DFT-r2SCAN gives Mg-doped polar orthorhombic HfO2 (Pca2₁) with Mg on 3.12% of cation sites and charge-compensating vacancies on 1.56% of O sites (clamped to the polar phase's (111) plane at -2% biaxial strain, in its own lowest orientation, one quasi-random Hf31MgO63 cell) (remark: not checked against measurements) a calculated band gap (counting any defect levels) of 4.3 eV.

HSE06-D3(BJ)//r2SCAN+rVV10 gives the reaction Ge2H6 → GeH2(GeH3)* + H* (opening one of the surface's Si-O bonds) on dried amorphous SiO2, with strained, exposed Si and 1.4 free OH per nm² (1.45 nm² cell) (remark: r2SCAN+rVV10 missed its lab check on barriers; one patch of a glass that a learned potential made; the slab has a lower form) an activation barrier (from the adsorbed state) of 0.66 eV and a transition-state energy (relative to the separated reactants) of -0.03 eV.

LAK on r2SCAN geometries gives Ge (Fd-3m) doped with 1.56 at.% substitutional As (6.8×10²⁰ cm⁻³) (periodic array of neutral dopants, at the undoped r2SCAN lattice, no spin-orbit coupling, conduction band edge taken at L) (remark: not checked against measurements) a shift on doping of the lowest level into which the conduction band edge splits of -0.340 eV, a spectral weight of the lowest level into which the conduction band edge splits of 16 %, a shift on doping of the second-lowest level into which the conduction band edge splits of -0.037 eV and a spectral weight of the second-lowest level into which the conduction band edge splits of 81 %.

harmonic transition-state theory on rev-vdW-DF2 gives the dissociation of adsorbed CH3 into adsorbed CH2 and adsorbed H on the Ru/Si-terminated (110) surface of CsCl-type RuSi (remark: this method missed its lab check on barriers) a log10 of the forward rate constant in s⁻¹ (200 °C) of 5.7, a log10 of the forward rate constant in s⁻¹ (300 °C) of 6.7, a log10 of the forward rate constant in s⁻¹ (400 °C) of 7.5 and a log10 of the backward rate constant in s⁻¹ (300 °C, per site at unit coverages) of 10.1.

unimolecular rate theory on CCSD(T)//PBE0-D3(BJ) gives gaseous Rh(hfac)(CO)2 (10 Pa in 100 Pa of N2, hfac: hexafluoroacetylacetonate) (remark: the same calculation in ωB97M-V missed its lab check on main-group rates) a log10 of an upper bound on the total one-step unimolecular decomposition rate in s⁻¹ (100 °C) of -12.4, a log10 of an upper bound on the total one-step unimolecular decomposition rate in s⁻¹ (200 °C) of -5.9, a log10 of an upper bound on the total one-step unimolecular decomposition rate in s⁻¹ (300 °C) of -1.6, a log10 of an upper bound on the total one-step unimolecular decomposition rate in s⁻¹ (400 °C) of 1.3 and a temperature at which an upper bound on the total one-step unimolecular decomposition rate reaches 0.01 s⁻¹ of 290 °C.

LAK on r2SCAN geometries gives a Ga atom (bonded to 4 O; 3.62 Å from the defect) at an O vacancy (charge +2; the missing O was bonded to 2 In and 2 Zn; nearest metals Zn at 1.9 Å, Zn at 2.3 Å, In at 2.3 Å, In at 3.0 Å and Zn at 3.3 Å) in a-InGaZnO4 at a low density of 4.75 g/cm³ (remark: such values missed their lab check; a learned potential made the glass; the structure isn't a minimum in HSE06; includes a lasting rearrangement of the glass) a quadrupole coupling C_Q of ⁷¹Ga of 27.1 MHz.

DFT-r2SCAN predicts that a pair made of Ga replacing Al and C replacing O in alpha-Al2O3 (charge -2) (remark: such values missed their lab check, which had only other elements) has an initial-state Al 2p binding-energy shift from the perfect crystal (one atom 0.9 Å from the defect's centre) of -1.24 eV, an initial-state Al 2p binding-energy shift from the perfect crystal (one atom 2.2 Å from the defect's centre) of -1.46 eV, an initial-state Al 2p binding-energy shift from the perfect crystal (one atom 2.6 Å from the defect's centre) of -1.38 eV, an initial-state Al 2p binding-energy shift from the perfect crystal (one atom 3.3 Å from the defect's centre) of -1.11 eV and an initial-state Al 2p binding-energy shift from the perfect crystal (one atom 4.2 Å from the defect's centre) of -1.39 eV.

PBE0-D3(BJ) gives the gas-phase reaction BiH2(NCO) → BiH2 + NCO (remark: not checked against measurements) a bond dissociation enthalpy at 298 K of 278.8 kJ/mol and a reaction entropy at 298 K and 1 bar of 145 J/(mol K).

DFT-r2SCAN predicts that SiC (space group P63mc) (4H polytype, in shear on (10-11) along [-12-10], other stresses relaxed) has a strain energy (at 1.4% shear strain) of 1.3 meV/atom, a strain energy (at 3.5% shear strain) of 8.1 meV/atom, a strain energy (at 7% shear strain) of 32.3 meV/atom, a strain energy (at 10.5% shear strain) of 71.7 meV/atom, a strain energy (at 14% shear strain) of 125.2 meV/atom and a strain energy (at 17.5% shear strain) of 191.4 meV/atom.

a collision-limit estimate on r2SCAN-D4//PBE0-D3(BJ) predicts that the gas-phase reaction ZrCpH3 → ZrCpH2 + H (remark: not checked against measurements) has a log10 of an upper bound on the high-pressure rate constant in s⁻¹ (200 °C) of -16.5, a log10 of an upper bound on the high-pressure rate constant in s⁻¹ (300 °C) of -10.7 and a log10 of an upper bound on the high-pressure rate constant in s⁻¹ (400 °C) of -6.7.

DFT-HSE06 predicts that interstitial O in amorphous Ga-Zn oxide (Ga:Zn = 5:1) (at a site where it rests at charge 0 as a peroxide ion, with O bonded to Ga at 1.82 Å, and O bonded to Zn at 1.92 Å, Ga at 1.92 Å) (remark: a learned potential made the glass; not checked against measurements, and a related check on crystals missed; one site in one model) has a transition level above valence band (0/-2) of 1.76 eV.

ωB97M-V/SMD//B3LYP-D4 with no outer waters gives aqueous [PtCl(H2O)3]⁺ (square planar, singlet) a HOMO energy of -9.673 eV, a LUMO energy (may be a diffuse state) of 0.031 eV, a continuum solvation energy of -344.0 kJ/mol and a dipole moment (about the center of mass) of 8.50 D.

DFT (LDA) gives layered hexagonal (held flat) AlN with Sc on 41.7% of the cation sites (stress-free, one quasi-random Al28Sc20N48 cell) (remark: the same calculation in HSE06 missed its lab check) a calculated band gap (counting any defect levels) of 1.2 eV.

DFT-HSE06 gives interstitial C near the interfaces of SiO2 on 4H-SiC(0001) and (000-1) (0.5 Å into the 4H-SiC from interface 1, the Si face, (0001), of 4H-SiC against SiO2, bonded to 2 C + 1 Si at charge +2, bonded to 1 C + 3 Si at charge -2) (remark: one site in one model; this method missed its lab check) an isotropic C-13 hyperfine coupling of the atom with the most spin (charge state 0) of 35.0 MHz.

HSE06 (partly with r2SCAN force constants) + T-matrix and Boltzmann transport gives C replacing N in cubic BN (charge -1, no free-carrier scattering, 1e20 defects/cm³) (remark: the same calculation in r2SCAN missed its lab check on dopants that give free carriers; the defect's scattering is probably a little low) a reduction of the lattice thermal conductivity at 300 K of 1.8 % and an added thermal resistivity at 300 K of 0.021 m K/kW.

ωB97M-V//ωB97X-D3(BJ) gives gaseous TiCl3(NMe2) (name: trichloro(dimethylamido)titanium) a Ti 3d share of the extra electron's orbital in the relaxed anion of 79 %, a Cl 3p share of the extra electron's orbital in the relaxed anion of 12 %, a share of the extra electron's orbital in the relaxed anion that lies outside the free atoms' occupied shells of 8 % and a root-mean-square radius of the extra electron's orbital in the relaxed anion of 1.3 Å.

rev-vdW-DF2 gives solid Sn(dmae)2 (molecular crystal, space group Aea2, 2 formula units per primitive cell) a mean Sn-O bond length of 2.111 Å, a mean Sn-N bond length of 2.497 Å, a shortest intermolecular O-H contact of 2.38 Å, a shortest intermolecular C-H contact of 2.78 Å and a shortest intermolecular H-H contact of 2.25 Å.

ωB97M-V/SMD//B3LYP-D4 with no outer waters gives the aqueous conversion of [In(NO3)(OH)(H2O)4]⁺ (octahedral, singlet, ligand bound by 1 O) to [In(NO3)(OH)(H2O)5]⁺ (pentagonal bipyramidal, singlet, ligand bound by 1 O) (balanced by liquid water; ligand, in any protonation state: nitrate) (remark: not checked against measurements) a standard Gibbs energy change at 25 °C of 18.0 kJ/mol.

rev-vdW-DF2 predicts that solid Sn(C10H18P2) (C10H18P2 has SMILES CC(C)(C)C1=PC(C(C)(C)C)=P1) (molecular crystal, space group C2/c, 2 formula units per primitive cell) (remark: this method missed its lab check on differences between like compounds; melting and decomposition are ignored; this method overstates metal-organics' vapor pressures, on average over tenfold; this functional's sublimation energies depend on the pseudopotentials) has a log10 of the vapor pressure in Pa (25 °C) of -2.4, a log10 of the vapor pressure in Pa (75 °C) of 0.2, a log10 of the vapor pressure in Pa (125 °C) of 2.1, a log10 of the vapor pressure in Pa (175 °C) of 3.6 and a sublimation temperature at a vapor pressure of 1 Torr of 399 K.

DFT-r2SCAN gives a monolayer of GeS isostructural with SnS (at -4% biaxial strain, relaxed from a polar start) (remark: not checked against measurements; the polarization's branch is taken from another method) an in-plane 2D polarization of 583 pC/m and an effective charge of a metal atom over its polar displacement of 4.4 e.

ωB97X-D3(BJ) predicts that gaseous AsH2(vinyl) (name: vinylarsine) has a Hirshfeld charge on the As atom of 0.11 e, a Hirshfeld charge on each lone H on the central As of -0.02 e and a Hirshfeld charge on the vinyl ligand of -0.08 e.

r2SCAN+rVV10 gives the etch step (*Si)3Si• + SF4(g) → (*Si)3SiF + SF3(g) (the dangling bond taking F from SF4) on F-terminated Si(111) with one F per top-layer Si atom (1.15 nm² cell) a Si-F distance at the transition state (a bond that the reaction forms) of 2.08 Å, a F-S distance at the transition state (a bond that the reaction breaks) of 1.96 Å and a lower bound on the transition state's imaginary frequency of 222 cm-1.

ωB97M(2)//PBE0-D3(BJ) gives the gas-phase reaction Pt(dmamp)2 → Pt(dmamp) + dmamp (dmamp: 1-dimethylamino-2-methyl-2-propoxo) (remark: not checked against measurements; far from the other functionals) a bond dissociation enthalpy at 298 K of 556.1 kJ/mol.

RPBE predicts that diffusion of the Si self-interstitial along the Σ5 (210)[001] symmetric tilt grain boundary in fluorite NiSi2 (remark: not checked against measurements; the defect's lowest form includes an antisite, and might come apart) has a migration barrier in the easiest direction minus the bulk's of -0.39 eV and a migration barrier in the easiest direction minus the bulk's, plus the segregation energy of -3.76 eV.

optB86b-vdW gives a bilayer of WSSe (S-W-Se from the bottom) on WSSe (Se-W-S from the bottom) sliding from AbA BaB to AbA CbC stacking (sites lettered from the bottom, anions in capitals) (remark: not checked against measurements) a lattice constant (fixed at the lone layer's) of 3.232 Å.

harmonic transition-state theory on optB88-vdW//rev-vdW-DF2 predicts that the elementary step Al(CH3)3Br* + * → Al(CH3)3* + Br* on Al3Ti(110) with Al termination (remark: the same calculation in rev-vdW-DF2 missed its lab check on barriers; only an estimate, as no saddle converged) has a log10 of the forward rate constant in s⁻¹ (200 °C) of 11.3, a log10 of the forward rate constant in s⁻¹ (300 °C) of 11.7, a log10 of the forward rate constant in s⁻¹ (400 °C) of 12.0 and a log10 of the backward rate constant in s⁻¹ (300 °C, per site at unit coverages) of 11.3.

transition-state theory on HSE06-D3(BJ)//r2SCAN+rVV10 predicts that the reaction Mo(CO)6 → Mo(CO)5* + CO at a full inhibitor layer of methanesulfonic acid (bound by MeSO3H + NH2* → CH3SO3* + NH3; 3.4 per nm²), less one molecule per cell, on amorphous Si3N4 surface with 4.3 NH2 nm⁻² and 4.3 NH nm⁻² (1.16 nm² cell, gas at 10 Pa) (remark: not checked against measurements; its edge-sharing tetrahedra may be unusually reactive; one patch of a glass that a learned potential made; the slab has a lower form; with estimated vibrations) has a Arrhenius activation energy of the reaction from the adsorbed state (250 °C) of 1.54 eV, a log10 of the rate constant of the reaction from the adsorbed state in s⁻¹ (250 °C) of -2.8, a log10 of the reverse rate constant in s⁻¹ (250 °C) of 6.7 and a log10 of the reaction probability per collision (250 °C) of -12.8.

DFT-r2SCAN predicts that a Ga atom (bonded to 4 O; 2.71 Å from the defect) at interstitial H (charge +1; as a hydroxyl; nearest metals Ga at 2.2 Å, Zn at 2.4 Å, Zn at 2.5 Å, Zn at 2.6 Å and Ga at 2.7 Å) in amorphous ternary oxide containing gallium and zinc in a mole ratio of 1 to 1 (remark: such values missed their lab check; a learned potential made the glass) has a quadrupole coupling C_Q of ⁷¹Ga of 11.3 MHz and a field-gradient asymmetry η of 0.56.

PBEsol on HSE06 geometries gives La replacing Zr in monoclinic ZrO2 (space group P2_1/c) (charge 0, spin 1/2, about C1 symmetry, nucleus: Zr with 7 O at 2.06 to 2.26 Å, 6.83 Å from the atom with the most spin) (remark: a lower, rearranged state exists; the isotropic part lacks core polarization) an axial ⁹¹Zr hyperfine coupling b (A∥ = a + 2b) of -0.54 MHz.

LAK on r2SCAN geometries gives GaAs:Sn (F-43m, N_Sn = 8.1×10²⁰ cm⁻³, 3.7% of Ga sites) (periodic array of neutral dopants, at the undoped r2SCAN lattice, no spin-orbit coupling) (remark: not checked against measurements) a band velocity relative to the undoped band's (corrected for the array's band folding, at the Fermi surface) of 0.98, a spectral weight kept by the unfolded band (at the Fermi surface) of 90 %, a share of the band on Sn (at the Fermi surface) of 9.1 % and a share of the band on the replaced atom before doping (at the Fermi surface) of 2.3 %.

harmonic transition-state theory on RPBE//rev-vdW-DF2 gives the decomposition of surface-bound C2H6 to 2 surface-bound CH3 fragments on the Ru(10-15) facet a log10 of the backward rate constant in s⁻¹ (300 °C, per site at unit coverages) of -5.5 and a log10 of the reaction probability per collision from the gas (300 °C) of -16.8.

r2SCAN+rVV10 gives the reaction Si-O + NH3 → Si-NH2 + H-O of one molecule with one Si-O bond in OSG network (SiCOH) of composition Si27C18O45H54 with 1.5 silicon atoms per CH3 group (at one 1.63 Å bond picked for a low product, with the attacked Si bonded to 3 O and 1 C, and the leaving O to 2 Si at an angle of 138° to the bond, in the product) (remark: the glass is a bond-switching model) a Bader charge of the attacked Si of 3.11 e, a Bader charge of the leaving O of -1.50 e, a Bader charge of the molecule's N of -1.60 e and a Bader charge of the transferred H of 0.65 e.